Computed values

| Compound | Space group | Method | Formation energy [eV/atom] | experimental value |
|---|---|---|---|---|
| KSr2YTe4 | Cmmm | r2SCANh | -1.90 | - |
| Sc2GaAs | Cmcm | r²SCAN | -1.13 | - |
| Pa2SnO6 | P-1 | r2SCAN+rVV10 | -3.30 | - |
| LaFe2O5 | Pbam | r2SCAN+U | -2.28 | - |
| Hf4AsTe7 | P3m1 | r²SCAN | -0.92 | - |
| tin(IV) oxide | P321 | r²SCAN | -1.81 | SnO2 (P42/mnm): formation enthalpy -579 kJ/mol, or -2 eV/atom (298 K) |
| Mg5ZnO6 | C2/m | HSE | -2.57 | - |
| KNbN2 | Pbca | r²SCAN | -1.01 | - |